Computed values

When a 2D slab of ZrPtS₄ is calculated with DFT (PBEsol), the ionization potential is 5.92 eV. We ran DFT (PBEsol) on a sheet of LiAlCl4 (on the lattice of LiGaCl4) and found that its ionization potential is 7.76 eV. When a 2D slab of PtSe₂ (in-plane uniaxial ε = +2.4%, ⊥ shortest lattice translation) is calculated with DFT (PBEsol), the ionization potential is 5.68 eV. When a 2D slab of SnO₂ is calculated with DFT-LDA, the ionization potential is 8.98 eV. When a 2D slab of HfSSe is calculated with HSE06@PBE, the ionization potential is 6.20 eV. When a 2D slab of PtS₂ is calculated with HSEsol, the ionization potential is 7.06 eV. When a 2D slab of CdZn₃O₄ is calculated with DFT (PBEsol) (remark: doubtful), the ionization potential is 5.30 eV. We ran DFT (PBEsol) on a 2D slab of WMoSe₄ (in-plane strain: +1%, biaxial) and found that its ionization potential is 5.29 eV. We ran revPBE on a sheet of SnGeTe2 (+1% biaxial strain in its plane) (remark: doubtful) and found that its ionization potential is 4.10 eV. We ran HSEsol on a 2D slab of WMoS₄ and found that its ionization potential is 6.28 eV. We ran PBE0@PBE on a 2D slab of GeSb₂Te₄ (remark: doubtful) and found that its ionization potential is 5.66 eV. We ran DFT (PBEsol) on a sheet of Hf3SnS8 (on the lattice of SnPt3S8) and found that its ionization potential is 6.31 eV. We ran DFT (r2SCAN) on a 2D slab of SnSSe (uniaxially strained by -1.2% along a shortest lattice vector) (remark: doubtful) and found that its ionization potential is 6.59 eV. We ran DFT-LDA on a 2D slab of SnSb₂Te₄ and found that its ionization potential is 5.02 eV. When a 2D slab of Bi₂SSeTe is calculated with LAK (remark: doubtful), the ionization potential is 6.56 eV. We ran DFT (PBEsol) on a 2D slab of WS₂ (in-plane strain: +0.5%, biaxial) and found that its ionization potential is 5.76 eV. When a 2D slab of BiSb₃Se₆ (in-plane strain: +1.5%, biaxial) is calculated with HSE06@PBE, the ionization potential is 5.80 eV. When a sheet of NbOBrI is calculated with DFT (PBEsol), the ionization potential is 5.34 eV. We ran DFT (r2SCAN) on a sheet of GaSe and found that its ionization potential is 6.05 eV. When a 2D slab of MoSSe is calculated with DFT-LDA (remark: doubtful), the ionization potential is 6.24 eV. When a 2D slab of NiCl₂ is calculated with DFT (r2SCAN), the ionization potential is 7.31 eV. We ran HSE06@PBE on a 2D slab of BP and found that its ionization potential is 5.34 eV. When a 2D slab of VOCl (in-plane strain: -2%, biaxial) is calculated with hybrid DFT (HSE06) (remark: doubtful: this k-mesh is coarse for a metal), the ionization potential is 7.05 eV. We ran HSE06@PBE on a 2D slab of Hf₄Se₃S₅ and found that its ionization potential is 6.31 eV.